First-principles data

Within rev-vdW-DF2, an ordered monolayer of the alkyne C12H5F17 (R-C≡CH → RCC* + ½ H2, R = 1H,1H,2H,2H-perfluorodecyl) on (111) face of bare copper (grafting density 3.64 molecules/nm², 2 per simulation cell) (remark: this kind of calculation missed its lab check) is found to have an adlayer thickness from the outermost atom of the uncoated surface to that of the adsorbates, disregarding hydrogen of 14.0 angstrom.